DFT results

Crystal, Symmetry, Functional, Remark, E_form [eV per atom], expt.
Be2SnSiP4, I-4, r2SCAN+rVV10, -, -0.36, -
HgZn₄S₃Se₂, Imm2, PET-MAD-S 1.6+D3(BJ) (machine-learned potential), -, -0.81, -
HfTi3Si4, Pmc21, PBEsol, -, -0.85, -
NiGe₂, Fm3̄m, MACE-MPA-0 (machine-learned potential), -, -0.16, -
MnCo₃Al₄, P4/mmm, r2SCAN, doubtful: it includes the strain energy of another functional's geometry, -0.50, -
V₃Al₂C, P4₁32, LDA, doubtful: it includes the strain energy of another functional's geometry, -0.41, -
Ca₄GeTe₅, I4, optB88-vdW, doubtful: it includes the strain energy of another functional's geometry, -1.47, -
Mg₂Hg₂PbGe₃As₈, C2, r2SCAN, -, -0.15, -
CuNiZn2Si, P2/m, r2SCAN, -, -0.19, -
BaAg₂Sb₂, P4/nmm, optB88-vdW, doubtful: it includes the strain energy of another functional's geometry, -0.47, -
Mg₃Ir₂PtIn₃, P6̄2m, HSE06, doubtful: it includes the strain energy of another functional's geometry, -0.46, -
Fe4IrAl5, P4/mmm, PBEsol, -, -0.47, -
La₄N₂O₃, C2/m, r2SCAN+rVV10, -, -2.67, -
LaZn₂GaAl, Imm2, PET-MAD-S 1.6 (machine-learned potential), -, -0.54, -
Ti₃S₄Te₂, C2/m, HSE06+D3(BJ), -, -1.31, -
RuPtP, F-43m, r2SCAN+SOC, -, -0.52, -
NaBa₄Ta₃O₁₂, Im3̄m, MACE-MPA-0 (machine-learned potential), -, -3.04, -
WMnFeAl, F4̄3m, PBEsol, -, -0.29, -
In₄GaAsSb₄, I4̄m2, BEEF-vdW, doubtful: it includes the strain energy of another functional's geometry, -0.11, -
La₃Bi₂Te, P3̄m1, LDA, doubtful: it includes the strain energy of another functional's geometry, -1.29, -
InGaSe2, Pmn21, PBEsol, -, -0.47, -
Co₄PtAl₅, P4/mmm, r2SCAN, -, -0.62, -
HfTe₂Cl₂, C2/m, WC, doubtful: it includes the strain energy of another functional's geometry, -1.14, -
Zr₅In₃, Fmmm, HSE06, doubtful: it includes the strain energy of another functional's geometry, -0.28, -
SrAu2SnS4, I222, HSE06, -, -0.77, -
Hf3TiCr2Si4, Amm2, HSE06, -, -0.49, -
tetragonal perovskite SnTiO3, P4mm, rVV10, -, -2.50, -
CaIrB, C2/m, PET-OMAD-S (machine-learned potential), doubtful, -0.50, -
ordered Sc₀.₂In₀.₈N, Cm, r2SCAN, -, -0.44, -
Mg₃Ir₂Cu, Cmmm, r2SCAN, -, -0.32, -
Al2Si2O7, P21/c, SevenNet-l3i5 (machine-learned potential), -, -2.86, Al2Si2O7 (metakaolinite): formation enthalpy -792.7 kcal/mol (298 K)
RbNaLiAsCl₆, R3, MS-B86bl, doubtful: it includes the strain energy of another functional's geometry, -1.36, -